DFT results

## bare Mo(110) versus amorphous SiO2 with 4.1 OH per nm², initial uptake of MoCl5 after the inhibitor pentanenitrile (100 Pa; a full layer wherever it stays), precursor at 10 Pa
transition-state theory on r²SCAN+rVV10 (no better than guessing on published processes) results
remark: this method missed its lab check on sticking probabilities; first steps on ideal surfaces, not a film's selectivity; one patch of a glass that a learned potential made; the limits are for a further step that takes 1 s or no time; the slab has a lower form; this approach missed its lab check on selectivity; uptake on Mo(110) may be too high; uptake on SiO2 may be too low
lower limit of log10 of the uptake rate on Mo(110) over that on SiO2 (550 °C): -0.7
upper limit of log10 of the uptake rate on Mo(110) over that on SiO2 (550 °C): 2.2